Computed values

## SrV2P4O14 (#2)
r2SCAN+U results
formation energy per atom: -2.7 eV atom⁻¹

## In3S4 (#12)
DFT (r2SCAN) results
formation energy per atom: -0.7 eV atom⁻¹

## Al2CaGe2 (#164)
DFT (r2SCAN) results
G-modulus: 48 GPa
tensile modulus: 115 GPa

## Pd4Zn (R-3m)
DFT (r2SCAN) results
bulk modulus: 171 GPa

## Pd2Se (#62)
r2SCAN+rVV10 results
volume per atom: 16 Å³/atom

## Cu3SbSe3 (#62)
HSE06+D3 results
ω_max(Γ) in HSE06 without LO-TO splitting: 248 cm⁻¹
absolute Raman efficiency of the dominant line above 50 cm⁻¹ at the HSE06 level: 7737.0 10⁻⁹ per cm and steradian
area of the dominant Raman line normalised to that of the whole spectrum, from the HSE06 hybrid functional: 21 %
total Raman scattering efficiency above 50 cm⁻¹ (HSE06, LO modes excluded): 36934.1 10⁻⁹ per cm and steradian

## BeCu2GeTe4 (#82)
Boltzmann equation in r2SCAN results
relative coherence contribution to the lattice thermal conductivity at room temperature (BTE, r2SCAN): 0.49 %
r2SCAN Boltzmann-transport lattice thermal conductivity anisotropy (highest/lowest direction) at room temperature: 1.10
lowest directional κL at room temperature (r2SCAN, phonon BTE): 10.90 W/mK
r2SCAN average phonon linewidth-to-frequency ratio at room temperature: 1.0 %
Tr(κL)/3 at room temperature from DFT (r2SCAN) and the Boltzmann transport equation: 11.62 W/mK

## pseudobrookite iron(III) titanate
r2SCAN+U results
remark: without scattering by spins
κph,a (300 K, r2SCAN+U BTE): 8.98 W/mK
lattice contribution to the thermal conductivity along b at room temperature (Peierls–Boltzmann equation, r2SCAN with a Hubbard U correction): 8.13 W/mK
κL along c at room temperature (r2SCAN+U, phonon BTE): 11.27 W/mK
largest principal value of the r2SCAN+U BTE lattice thermal conductivity tensor at room temperature: 11.27 W/mK
κl,avg (300 K, isotopically pure, BTE, r²SCAN+U): 9.48 W/mK

## Cr3SiB4 (#47)
DFT (r2SCAN) results
largest atomic magnetic moment: 1.62 μ_B
magnetisation μ0M: 0.00 T
spin polarization ratio at the Fermi energy (absolute value): 0.00 %
energy advantage of parallel spin alignment over the best alternative arrangement: -45 meV per magnetic atom

## cadmium(II) selenide (#186)
DFT (r2SCAN) results
volume per atom: 29 Å³/atom

## CdSmCsTe3 (#63)
HSEsol results
remark: 4f levels left out
computed min. direct gap: 2.14 eV
computed electronic band gap Eg with SOC included: 1.82 eV

## TaHoCa2O6 (#14)
r2SCANh results
volume per atom: 13 Å³/atom